Computed values

* O$_{8}$TiZr$_{3}$ (No. 215), at 2.5 GPa: HSE06 (remark: doubtful) m$_{e}$* 2.47 m_0
* S$_{2}$SeTe$_{3}$Zn$_{6}$ (No. 1): PBEsol m$_{e}$* 0.11 m_0
* AlGa$_{7}$Se$_{5}$Te$_{3}$ (No. 156): LDA m$_{e}$* 0.09 m_0
* InO$_{4}$W (No. 164): r2SCAN m$_{e}$* 2.12 m_0